Computed values

the aqueous cleavage of the Si-O bond of SiF3-OAl(OH)3⁻ (a cluster model of a silicate of Al) by HF with H3O⁺ (associative reaction path, 1 M etchant as a preformed complex, 3 added explicit waters) was studied in ωB97M-V/C-PCM//B3LYP-D4 (remark: this method missed its lab check; the metal has fewer neighbors than in many solids, so may react far more easily than its film; the metal may hold too few waters; forms with a further bridge, which can be much lower, were left out), where its maximum Gibbs energy rise from the reactants or any minimum to a later transition state at 25 °C equals 39.6 kJ mol⁻¹ and its log10 of the Eyring rate constant per bond (s⁻¹) at 25 °C and 1 M preassociated etchant equals 5.8.
Within r2SCAN+rVV10, a neutral O atom on C's site in (112̄0) face of 4H-SiC terminated by hydrogen (simulation box cross-sectional area: 1.07 nm2) is found to have a mean length of the O atom's bonds to the host (in the top atomic layer, without that site's H) of 1.82 Å.
Within RPBE, Mg2 cluster on Al(111) (lowest-lying isomer found, unreacted with the support) (remark: the same calculation in r2SCAN+rVV10 missed its lab check) is found to have an energy released per atom when isolated adatoms aggregate into the cluster (positive if exothermic) of 0.14 eV, a detachment energy of one atom to an isolated adatom of 0.28 eV, an E/atom above the bulk metal of 0.39 eV and a cohesive energy per atom of the adsorbed cluster, including its bonding to the surface, vs. free atoms (positive = bound) of 0.95 eV.
Within PBEsol (partly with r2SCAN force constants) + T-matrix and Boltzmann transport, tungsten at a substitutional site (W_C) in carbon [Fd3̄m] (1E20 defects/cm3 of charge +2, W relaxes away from the ideal site, phonon scattering by carriers not included) (remark: the same calculation in r2SCAN missed its lab check on dopants that give free carriers; from a small supercell, whose images affect the defect strongly) is found to have a lattice thermal conductivity (T = 300 K, boundary mean free path Λ_b = 20 nm) of 57.5 W/m·K, a lattice thermal conductivity (T = 300 K, boundary mean free path Λ_b = 100 nm) of 133 W/m·K and a lattice thermal conductivity (T = 300 K, boundary mean free path Λ_b = 1000 nm) of 211 W/m·K.
A Zn atom (bonded to 4 O; 3.23 Å from the defect) at an O vacancy with one H 2.7 Å away (charge -1; as H on metal; the missing O was bonded to 2 In and 1 Zn; the metals nearest to the vacant site are Zn at 1.7 Å, In at 1.7 Å, In at 2.3 Å, Zn at 3.2 Å and In at 3.3 Å) in low-density a-InGaZnO₄ (ρ = 5.53 g/cm³) was studied in HSE06 on r2SCAN geometries (remark: such values missed their lab check; a learned potential made the glass; metals trap two of the electrons, and in HSE06 such forms are almost never as stable as charge +1), where its ⁶⁷Zn quadrupole coupling constant (C_Q) equals -15.1 MHz.
Within r2SCAN+rVV10, the band of the bend of CH bonded to two C (the 6th highest in wavenumber of 8 such; one mode per cell) at the reacting site after the step O-H* + SiPh(OMe)3 → O-SiPh(OMe)2* + MeOH on low-cristobalite SiO₂(101) (single-silanol coverage: 4.9 nm⁻²) (computational cell 1.6 nm² in area) (remark: not checked against measurements; the product may have lower forms) is found to have an out-of-plane IR intensity per cell of 0.4 km/mol.
the reaction Ru(CH2CHCH2)2(cod)* → Ru(cyclo[CCH2CH2CHCHCH2CH2CH])(CH2CHCH2)2* + H* on Ru(0001) precovered with 7.5 CO per nm² (1.59 nm² cell, cod: 1,5-cyclooctadiene) was studied in r2SCAN+rVV10//rev-vdW-DF2 (remark: the same calculation in rev-vdW-DF2 missed its lab check on clean surfaces' barriers; the barrier may be too high, as the path starts above the reactants' lowest state; any barrier to entering the layer is left out), where its energy of the activated complex relative to the reactant in the gas phase equals -0.43 eV.
Within r2SCAN with semicore states, a Zn atom (bonded to 5 O at 2.05 to 2.19 Å) in a-In-Zn-O (cation ratio In:Zn = 1:5) (quenched structure 4, no defects) (remark: such values missed their lab check; a learned potential made the glass) is found to have a ⁶⁷Zn quadrupole coupling constant (C_Q) of 9.7 MHz.